Formula, Symmetry, Theory, Remark, Result
Mg5ZnS2Te4, P3m1, PET-MAD-S 1.6 (machine-learned potential), -, VRH shear modulus G 15.96 GPa; Hill-averaged Young's modulus 42.55 GPa; c11 68.91 GPa; c12 29.34 GPa; c13 27.35 GPa; c33 75.92 GPa
KBaSb, F-43m, DFT (PBEsol), -, VRH shear modulus G 9.79 GPa; Hill-averaged Young's modulus 25.39 GPa; c11 36.75 GPa; c12 12.84 GPa; c44 8.56 GPa
ZrS2I2, P-1, SevenNet-0+D3(BJ) (machine-learned potential), -, VRH shear modulus G 7.70 GPa; Hill-averaged Young's modulus 20.70 GPa; Poisson's ratio (Voigt–Reuss–Hill average) 0.344
Ge5Si4C, Imm2, MACE-MPA-0 (machine-learned potential), -, VRH shear modulus G 39.38 GPa; Hill-averaged Young's modulus 102.2 GPa; Poisson's ratio (Voigt–Reuss–Hill average) 0.297; empirically predicted hardness HV 5.946 GPa; longitudinal sound velocity vl (polycrystalline) 5.736 km/s; S-wave velocity of the polycrystalline material 3.080 km/s
SrLaZn2Si2, P-3m1, SevenNet-l3i5 (machine-learned potential), -, VRH shear modulus G 26.64 GPa; Hill-averaged Young's modulus 69.11 GPa; c11 114.2 GPa; c12 45.48 GPa; c13 36.97 GPa; c33 65.92 GPa
Gd2Mn2O7, C2/m, CHGNet 0.3.0 (machine-learned potential), doubtful: it relaxed to a cell whose proportions differ from the given one's by over 8%, VRH shear modulus G 13.66 GPa; Hill-averaged Young's modulus 39.00 GPa; Poisson's ratio (Voigt–Reuss–Hill average) 0.428; longitudinal sound velocity vl (polycrystalline) 4.520 km/s; S-wave velocity of the polycrystalline material 1.606 km/s; Debye temperature (elastic) 218.9 K
SrNbNO2, I4/mcm, DFT (PBEsol), -, VRH shear modulus G 117.6 GPa; Hill-averaged Young's modulus 290.7 GPa; E − E(Ima2) 45.05 meV per atom; Poisson's ratio (Voigt–Reuss–Hill average) 0.236; longitudinal sound velocity vl (polycrystalline) 7.601 km/s
Pt2AuAl, P4/mmm, MACE-MPA-0 (machine-learned potential), -, VRH shear modulus G 45.83 GPa; Hill-averaged Young's modulus 126.5 GPa; c11 258.4 GPa; c12 117.7 GPa; c13 154.8 GPa; c33 219.7 GPa